Calculations on a Bi-for-Nb substitution (Bi(Nb)) in a sheet of niobium(IV) selenide (8.33% Bi-doped) with PBE yield an average DOS within approximately ±0.4 eV of the Fermi level of 0.586 states/eV per atom. Calculations on the (11-20) facet of hexagonal lanthanum sesquioxide (3.9 Å thick layer) with PBE (remark: doubtful: it includes the strain energy of another functional's geometry) yield a surface formation energy of 0.8 J m⁻². With r²SCAN, we obtain for a neutral Ti vacancy (V(Ti)) (site 2 of 2) in HfN4Ti2Zr (space group I-4m2) (32-site supercell) an average DOS within approximately ±0.4 eV of the Fermi level of 0.359 states/eV per atom. With MACE-MPA-0 (machine-learned potential), we obtain for Ba4NbO12Sc2Ta (space group I4/mmm) a formation energy from the elements of -3.2 eV/atom. With PBE, we obtain for a Mg-for-Al substitution (Mg(Al)) in scandium orthoaluminate (space group R3c) (substitution level 1/8) a net spin magnetisation per cell of 0.968 μB and a maximum spin magnetic moment on a single atom of 0.062 μB. Calculations on a sheet of HfSTe with PBE yield a work function of 4.7 eV. Calculations on a 2D sheet of ordered GaTe0.5Se0.5 (space group P-3m1) (2L) with PBE+D3(BJ) yield an E_vac − E_CBM of 3.9 eV. With PBEsol, we obtain for the (0001) facet of α-cobalt metal (space group P63/mmc) (13.9 Å thick layer) a surface formation energy of 2.5 J m⁻². In the lab, Co (β (HCP), P63/mmc) shows a mean surface energy of 2.1 J/m². With rev-vdW-DF2, we obtain for a Mo-for-Fe substitution (Mo(Fe)) in C15 Fe2Hf (substitution level 1/16) an average DOS within approximately ±0.4 eV of the Fermi level of 0.920 states/eV per atom, a spin polarisation near the Fermi level of -8.74 %, a net spin magnetisation per cell of 23.17 μB and a maximum spin magnetic moment on a single atom of 1.891 μB. Calculations on the (11-20) surface of Fe3CoPtNi (space group P3m1) (4.0 Å film) with LDA yield an average DOS within approximately ±0.2 eV of the Fermi level of 0.986 states/eV per atom and a maximum spin magnetic moment on a single atom of 2.916 μB. With PET-OMat-S (machine-learned potential), we obtain for GeSiTi (space group C2/c) a formation energy from the elements of -0.5 eV/atom. With LDA, we obtain for a neutral Ag vacancy (V(Ag)) in cuprite-type disilver oxide (space group Pn-3m) (48-site supercell) an average outward relaxation of the first-neighbor shell around the defect of -0.311 Å and a maximum host-atom displacement Δr_max of 0.311 Å.